Computed values

WC predicts that GaAgAu$_2$ (space group I4/mmm) has a formation energy of -0.1 eV per atom.